Q: What does LAK + Boltzmann transport with a constant mean free path give for orthorhombic YPdSi (#59) (r2SCAN structure, axes a < c < b) (remark: not checked against measurements)?
A: The [ρ(B) − ρ(0)]/ρ(0) (orbital, B ⊥ J, mean of three axes, Bλ = 100 T nm) is 2.1 %, the [ρ(B) − ρ(0)]/ρ(0) (orbital, B ⊥ J, mean of three axes, Bλ = 1000 T nm) is 44 %, the longitudinal orbital magnetoresistance Δρ/ρ at Bℓ = 100 T nm, averaged over three axes is 0.74 % and the longitudinal orbital magnetoresistance Δρ/ρ at Bℓ = 1000 T nm, averaged over three axes is 10 %.

Q: What does ωB97M-V//ωB97X-D3(BJ) give for the gas-phase dissociation TaCl5(PMe3)⁻ → TaCl4(PMe3)⁻ + Cl (remark: not checked against measurements)?
A: The energy change on dissociation at 0 K is 4.18 eV.